compound	space group	system	functional	remark	result
TaAl2	P6422	-	DFT (r2SCAN)	-	density of states within about 0.2 eV of the Fermi energy 0.600 states/eV per atom
TiVGe2	Pmm2	(100) in-plane biaxial strain of +3%	DFT (PBEsol)	-	density of states within about 0.2 eV of the Fermi energy 0.647 states/eV per atom; average Fermi velocity 4.014 10⁵ m/s; E_strained − E_unstrained 18.62 meV atom⁻¹; ⟨σ_∥⟩ (tension positive) 7.327 GPa
NbRh	P4/mmm	-	DFT (PBEsol)	-	density of states within about 0.2 eV of the Fermi energy 0.813 states/eV per atom; average Fermi velocity 6.169 10⁵ m/s; Voigt–Reuss–Hill shear modulus 90.52 GPa; Young's modulus (Voigt–Reuss–Hill average) 241.6 GPa; elastic stiffness coefficient c11 394.5 GPa; elastic stiffness coefficient c12 133.9 GPa
Sr2Au3AlGe4	P-4m2	uniaxially strained by +1.6% along [001], zero transverse strain	DFT (PBEsol)	-	density of states within about 0.2 eV of the Fermi energy 0.307 states/eV per atom; E_strained − E_unstrained 1.759 meV atom⁻¹; uniaxial stress (+ tensile, − compressive) 1.830 GPa
SnSi8C	R3m	-2.4% axial strain in the [11-20] direction	hybrid DFT (HSE06)	-	density of states within about 0.2 eV of the Fermi energy 0.096 states/eV per atom; E_strained − E_unstrained 3.960 meV atom⁻¹; uniaxial stress (+ tensile, − compressive) -3.058 GPa
Fr2PdF5	P4/mmm	-	DFT (r2SCAN)	-	density of states within about 0.2 eV of the Fermi energy 0.073 states/eV per atom
TiSe2	R-3m	-	rev-vdW-DF2	-	density of states within about 0.2 eV of the Fermi energy 0.314 states/eV per atom; average Fermi velocity 3.911 10⁵ m/s
Fe2CdSi	P4/mmm	-	WC	-	density of states within about 0.2 eV of the Fermi energy 0.943 states/eV per atom; average Fermi velocity 2.904 10⁵ m/s; spin polarization near E_F -50.98 %; maximum site-projected spin moment 1.153 μB
Nb2Ru3IrCo2	Pmm2	under 15 GPa pressure	DFT (r2SCAN)	-	density of states within about 0.2 eV of the Fermi energy 0.860 states/eV per atom
Ti4N3	I4/mmm	under 2.5 GPa pressure	DFT (PBEsol)	-	density of states within about 0.2 eV of the Fermi energy 0.527 states/eV per atom
Zr2ScN	P63/mmc	-	rMS-RPBEl	-	density of states within about 0.2 eV of the Fermi energy 0.988 states/eV per atom
Hf2Te	Cmcm	in the unit cell of Ti2Te	hybrid DFT (HSE06)	-	density of states within about 0.2 eV of the Fermi energy 0.359 states/eV per atom
Hf3ScP2	P-4m2	-	hybrid DFT (HSE06)	-	density of states within about 0.2 eV of the Fermi energy 0.496 states/eV per atom
YSc2GaC	P4/mmm	in the unit cell of YSc2AlC	r2SCAN-L	-	density of states within about 0.2 eV of the Fermi energy 0.179 states/eV per atom
ordered Hf0.2Ti0.8C	R-3m	uniaxially strained by +3% along [11-20], zero transverse strain	DFT (PBEsol)	-	density of states within about 0.2 eV of the Fermi energy 0.158 states/eV per atom; E_strained − E_unstrained 13.91 meV atom⁻¹; uniaxial stress (+ tensile, − compressive) 13.91 GPa
Sr2In6Sn	P-3m1	-	DFT (LDA)	doubtful	density of states within about 0.2 eV of the Fermi energy 0.434 states/eV per atom